First-principles data

Mn2SeTe (space group P3m1) was studied in DFT-PBE (remark: not the ground state; without LO-TO splitting), where its highest zone-center phonon equals 206 cm⁻¹.